Calculations on cubic lanthanum chromium manganese sulfide La2CrMnS6 (Fm-3m) with DFT (PBEsol) yield a DOS near EF (about ±0.2 eV) of 0.329 states/eV per atom, a spin polarization near EF of 51.56 % and a largest atomic spin magnetic moment of 3.175 μB.

With DFT (PBEsol), we obtain for monoclinic RuSTe (Cm) ((001) in-plane biaxial strain of -2%) a DOS near EF (about ±0.2 eV) of 0.630 states/eV per atom, an elastic strain energy of 10.40 meV per atom and an average of the two in-plane principal stresses (tension taken as positive) of -4.086 GPa.

With DFT (r2SCAN), we obtain for CsLi2CuS2 (P-6m2) a DOS near EF (about ±0.2 eV) of 0.125 states/eV per atom.

Calculations on orthorhombic CN3Ti4 (Cmmm) ((001) in-plane biaxial strain of +1%) with DFT (PBEsol) yield a DOS near EF (about ±0.2 eV) of 0.357 states/eV per atom, an elastic strain energy of 3.474 meV per atom and an average of the two in-plane principal stresses (tension taken as positive) of 5.982 GPa.

With DFT (PBE), we obtain for trigonal CoPtNi intermetallic (P3m1) a DOS near EF (about ±0.2 eV) of 1.130 states/eV per atom, a Fermi-surface average of vF of 3.389 10⁵ m/s, a spin polarization near EF of -69.20 % and a largest atomic spin magnetic moment of 1.833 μB.

Calculations on monoclinic Ru2FeNi intermetallic (C2/m) ((001) in-plane biaxial strain of +1.2%) with PW91 yield a DOS near EF (about ±0.2 eV) of 1.146 states/eV per atom, a Fermi-surface average of vF of 3.571 10⁵ m/s, a spin polarization near EF of -5.04 % and a largest atomic spin magnetic moment of 2.406 μB.

With rev-vdW-DF2, we obtain for rhombohedral AlBiSb2Te6 (R3m) ((0001) in-plane biaxial strain of +1.6%) a DOS near EF (about ±0.2 eV) of 0.046 states/eV per atom, an elastic strain energy of 3.186 meV per atom and an average of the two in-plane principal stresses (tension taken as positive) of 0.985 GPa.

With RPBE, we obtain for tetragonal Ni2CuZn3 intermetallic (P4/mmm) ((110) in-plane biaxial strain of +1%) a DOS near EF (about ±0.2 eV) of 0.423 states/eV per atom, an elastic strain energy of 1.913 meV per atom and an average of the two in-plane principal stresses (tension taken as positive) of 2.227 GPa.

Calculations on rhombohedral zirconium titanium nitride ZrTiN2 (R-3m) (under uniaxial strain of -2.4% in the [11-20] direction) with DFT (PBEsol) yield a DOS near EF (about ±0.2 eV) of 0.387 states/eV per atom.

Calculations on tetragonal TaMoCuAl5 intermetallic (P4/mmm) (biaxially strained by -3% in the (001) plane, cell otherwise fixed) with DFT (PBEsol) yield a DOS near EF (about ±0.2 eV) of 0.336 states/eV per atom, an elastic strain energy of 34.56 meV per atom and an average of the two in-plane principal stresses (tension taken as positive) of -13.32 GPa.

Calculations on orthorhombic CMoN2Ti2 (Imm2) (constrained to the Ti2HfCN2 lattice) with optB86b-vdW yield a DOS near EF (about ±0.2 eV) of 0.448 states/eV per atom.

Calculations on monoclinic Ge2NiPd3Si2 (Pm) (biaxially strained by +2% in the (001) plane, cell otherwise fixed) with DFT (PBEsol) yield a DOS near EF (about ±0.2 eV) of 0.268 states/eV per atom, an elastic strain energy of 11.96 meV per atom and an average of the two in-plane principal stresses (tension taken as positive) of 6.339 GPa.